Computed values

crystal  symmetry  theory  remark  result
AuHgS  C2/m  DFT (r2SCAN)  doubtful: two programs disagree under PBEsol  average distance from Au to its 2 nearest neighbors 2.310 angstrom
Ca2AgAu3Si2S8  P2  DFT (r2SCAN)  -  average distance from Au to its 2 nearest neighbors 2.330 angstrom; average distance from Ag to its 2 nearest neighbors 2.406 angstrom
Au3AgCa2Ge2S4Se4  P2  hybrid DFT (HSE06)  -  average distance from Au to its 2 nearest neighbors 2.358 angstrom; average distance from Ag to its 2 nearest neighbors 2.509 angstrom